Calculated properties

Q: What does TASK give for WSI (F-43m, No. 216)?
A: The calculated band gap E_g is 1.7 eV.

Task: estimate the HSE06 result for Pr2Hf2O7 (Fd-3m) (remark: 4f levels left out).
Answer: calculated band gap E_g 5.7 eV